Simulation summary

[r²SCAN+DMFT at 600 K with a fixed double counting] fluorite-type cobalt disilicide, double counting: fixed, kelvin: 600, wavelength: 633: paramagnet's gap in DMFT's optics = 0.0 eV